According to HSE06 hybrid DFT, the Fe–P complex (Fe(Ga)–P(N)) in gallium mononitride (charge 0, spin 5/2, about C3v symmetry, nucleus: Ga with 3 N at 1.93 to 1.94 Å and 1 P at 2.22 Å, 3.69 Å from the atom with the most spin, mean of 3 alike) has a quadrupole coupling eQVzz/h of ⁶⁹Ga of 2.48 MHz, a field-gradient asymmetry η of 0.78, a net spin on the atom (in its Voronoi cell) of 0.020 electrons, a net s spin on the atom (in its PAW sphere) of 0.001 electrons, a net p spin on the atom (in its PAW sphere) of 0.008 electrons and a net d spin on the atom (in its PAW sphere) of 0.004 electrons.